fcc Al Σ19(331)[1$\bar{1}$0] STGB containing a solute Mg atom, one solute atom per 0.87 nm² / RPBE (remark: the same calculation in r2SCAN missed its lab check) / solute binding energy at the most stable site relative to a substitutional site in bulk Al, negative if bound: -0.23 eV